With PBEsol, we obtain for Cd3ZnS4 in Cm (P1 configuration, 46% heteroatomic pairs) an energy difference ΔE with respect to the Cm ordered configuration of -6.022 meV/atom.

Calculations on Nb2Ta2HfC5 in P-1 (C2/m ordering) with PET-OMAD-S (machine-learned potential) yield an energy difference ΔE with respect to the Cm ordered configuration of -0.227 meV/atom.

Calculations on GaAlAs2 in Pm with GFN1-xTB (tight binding) yield an energy difference ΔE with respect to the Cm ordered configuration of -1.643 meV/atom.

Calculations on Sc3Al2InN6 in P-1 (P-1 order with 36% unlike pairs) with r2SCAN yield an energy difference ΔE with respect to the Cm ordered configuration of -6.825 meV/atom.

Calculations on W5Mo3N8 in P-3m1 with revPBE (remark: doubtful: it includes the strain energy of another functional's geometry) yield an energy difference ΔE with respect to the Cm ordered configuration of 8.602 meV/atom.

Calculations on Hg2SSe in Pmc2_1 with Stillinger-Weber (force field) yield an energy difference ΔE with respect to the Cm ordered configuration of -1.901 meV/atom.

Calculations on AlGa2InSb4 in P1 (P1 configuration, 56% heteroatomic pairs) with r2SCAN yield an energy difference ΔE with respect to the Cm ordered configuration of 0.869 meV/atom.

With PBEsol, we obtain for AlGa3InN5 in P1 (P1 configuration, 80% heteroatomic pairs) (remark: doubtful: it includes the strain energy of another functional's geometry) an energy difference ΔE with respect to the Cm ordered configuration of -2.335 meV/atom.

With PBE, we obtain for In5NP3As in Cc (Cc configuration, 47% heteroatomic pairs) an energy difference ΔE with respect to the Cm ordered configuration of -0.027 meV/atom.

With r2SCAN+D3(BJ), we obtain for W2Se3S in Pm an energy difference ΔE with respect to the Cm ordered configuration of 1.706 meV/atom.

With LDA, we obtain for MoVTaO8 in P1 (P1 configuration, 80% heteroatomic pairs) (remark: doubtful: it includes the strain energy of another functional's geometry) an energy difference ΔE with respect to the Cm ordered configuration of 3.721 meV/atom.

With MS2, we obtain for GeSiN2O in P1 (P1 order with 62% unlike pairs) (remark: doubtful: it includes the strain energy of another functional's geometry) an energy difference ΔE with respect to the Cm ordered configuration of -6.993 meV/atom.

Calculations on AlScN2 in C2/m with r2SCAN yield an energy difference ΔE with respect to the Cm ordered configuration of -17.26 meV/atom.

Calculations on Li3PSeS3 in Aem2 with LDA (remark: doubtful: it includes the strain energy of another functional's geometry) yield an energy difference ΔE with respect to the Cm ordered configuration of 0.770 meV/atom.

With PBEsol, we obtain for Al2PAs in R3m an energy difference ΔE with respect to the Cm ordered configuration of 3.743 meV/atom.

With PBEsol, we obtain for Zn4S2SeTe in P1 (P1 order with 58% unlike pairs) (remark: doubtful: it includes the strain energy of another functional's geometry) an energy difference ΔE with respect to the Cm ordered configuration of 6.287 meV/atom.

Calculations on Sc2Nb2AuAg in P1 (P1 order) with PBEsol (remark: doubtful: it includes the strain energy of another functional's geometry) yield an energy difference ΔE with respect to the Cm ordered configuration of 1.422 meV/atom.

Calculations on Y2GeSiO7 in C2/m (C2/m configuration, 0% heteroatomic pairs) with PBEsol yield an energy difference ΔE with respect to the Cm ordered configuration of -0.789 meV/atom.

With WC, we obtain for Zn3CdO4 in Cm (P1 configuration, 46% heteroatomic pairs) an energy difference ΔE with respect to the Cm ordered configuration of -10.06 meV/atom.

With PET-OMAD-S (machine-learned potential), we obtain for AlIn3P3As in Amm2 an energy difference ΔE with respect to the Cm ordered configuration of 0.777 meV/atom.

Calculations on MoCrN2 in Pmma with PBE (remark: doubtful: it includes the strain energy of another functional's geometry) yield an energy difference ΔE with respect to the Cm ordered configuration of 21.32 meV/atom.

Calculations on Ge2Sb2Te5 in P-1 (P-1 configuration, 61% heteroatomic pairs) with PBEsol yield an energy difference ΔE with respect to the Cm ordered configuration of 0.180 meV/atom.

Calculations on Mo5W3N8 in C2/m with PET-OMAD-S (machine-learned potential) (remark: doubtful: the cells may differ in a second way, such as a distortion that only some of them made, so their differences needn't come from the stated change) yield an energy difference ΔE with respect to the Cm ordered configuration of 12.01 meV/atom.

Calculations on In2GeSiO7 in C2/m (C2/m configuration, 100% heteroatomic pairs) with PBEsol (remark: doubtful: it includes the strain energy of another functional's geometry) yield an energy difference ΔE with respect to the Cm ordered configuration of 0.489 meV/atom.

Calculations on Sn2Sb2Te5 in P-1 (P-1 configuration, 50% heteroatomic pairs) with PBE (remark: doubtful: it includes the strain energy of another functional's geometry) yield an energy difference ΔE with respect to the Cm ordered configuration of -2.695 meV/atom.

Calculations on Ge2BiSbTe5 in P1 (P1 configuration, 67% heteroatomic pairs) with PBEsol+SOC (remark: doubtful: it includes the strain energy of another functional's geometry) yield an energy difference ΔE with respect to the Cm ordered configuration of -3.117 meV/atom.